Calculated properties

Task: estimate the r2SCAN+rVV10 result for LiAgAt2 (P3m1).
Answer: effective hole mass parallel to the ab plane 0.75 m0 and hole effective mass along c 4.7 m0

Q: What does r2SCAN+U give for FeBiPb2O6 (#12)?
A: The hole effective mass along [010] is 1.8 m0, the hole effective mass at 2° from the normal to the ab plane is 2.0 m0 and the effective hole mass along a direction 2° from the a axis is 3.0 m0.

Task: estimate the r²SCAN result for NbCuO3 (#14).
Answer: hole effective mass along [010] 1.8 m0, hole eff. mass (19° from [10−1]) 3.6 m0 and hole effective mass along [101] 9.6 m0

Task: estimate the r2SCAN+U result for La5Mo2O12 (P1).
Answer: effective mass of holes at 3° to the b-axis 5.7 m0

Q: What does r2SCAN+rVV10 give for Ga2CaSe4 (#97)?
A: The effective hole mass parallel to the ab plane is 0.58 m0 and the hole effective mass along c is 1.2 m0.

Q: What does r²SCAN give for PdK2H4 (#139)?
A: The effective hole mass parallel to the ab plane is 18 m0 and the hole effective mass along c is 4.5 m0.

Task: estimate the r²SCAN result for Ag2Sc2NpS6 (C2/m).
Answer: m_h at 17° to [001] 0.97 m0, hole effective mass at 17° from the normal to the bc plane 1.6 m0 and hole effective mass along [010] 1.8 m0

Q: What does r2SCAN+rVV10 give for NpY3Cs4Te8 (#166)?
A: The effective hole mass parallel to the ab plane is 0.67 m0 and the hole effective mass along c is 3.7 m0.

Q: What does r2SCAN+rVV10 give for Sr4BiNTe (I4mm)?
A: The effective hole mass parallel to the ab plane is 0.65 m0 and the hole effective mass along c is 2.0 m0.

Task: estimate the r²SCAN result for Na3YC3O9 (#40).
Answer: hole effective mass along a 2.0 m0, hole effective mass along c 5.3 m0 and hole effective mass along [010] 7.2 m0

Q: What does r2SCAN+U give for NiSbAsO6 (#163)?
A: The effective hole mass parallel to the ab plane is 7.7 m0 and the hole effective mass along c is 1.5 m0.

Q: What does r²SCAN give for PuCa2LiS4 (#10)?
A: The hole effective mass along [010] is 0.99 m0, the hole effective mass at 5° from the normal to the ab plane is 3.2 m0 and the effective hole mass along a direction 5° from the a axis is 4.4 m0.

Task: estimate the r2SCAN+rVV10 result for C7H8MnO7 (#154).
Answer: effective hole mass parallel to the ab plane 14 m0 and hole effective mass along c 20 m0

Q: What does r2SCAN+U give for Nd2AlVO6 (P21/c)?
A: The effective hole mass along a direction 3° from the a axis is 10 m0, the hole effective mass along [010] is 14 m0 and the hole effective mass at 3° from the normal to the ab plane is 22 m0.

Task: estimate the r²SCAN result for LaRaF5 (#15).
Answer: hole effective mass at 21° from the normal to the bc plane 3.1 m0, hole eff. mass (15° from [10−1]) 9.5 m0 and hole effective mass along [010] 28 m0

Q: What does r²SCAN give for LiHP2O6 (#15)?
A: The effective hole mass along a direction 10° from the a axis is 4.0 m0, the hole effective mass at 10° from the normal to the ab plane is 9.3 m0 and the hole effective mass along [010] is 12 m0.